Pt on Ge's site in diamond-cubic Ge (Fd-3m) (neutral) was studied in r2SCAN (remark: rough, as its electronic state depends on the k-points), where its distance between Pt and its nearest Ge neighbour equals 2.38 Å, its Pt–Ge stretching force constant for the nearest Ge atom equals 9.6 eV/Å², its platinum–germanium separation for the 2nd through 4th closest neighboring germanium atoms equals 2.40 Å and its k_stretch(Pt–Ge) for the 2nd–4th closest Ge atoms to Pt equals 8.1 eV/Å².